Calculated properties

C13H14Cl2SiZr (P-1)
functional: r²SCAN+rVV10
electron effective mass for density of states calculations: 4.3 mₑ
CB effective density of states at 300 K: 2.3e+20 per cm³
energy separation to the next conduction band: 0.02 eV
m_h: 3.1 mₑ
hole DOS effective mass: 7.7 mₑ
effective density of states at the valence band edge at 300 K: 5.4e+20 per cm³